Ti3V (#63) / BEEF-vdW / N(E) within ~0.2 eV of E_F 1.287 states/eV per atom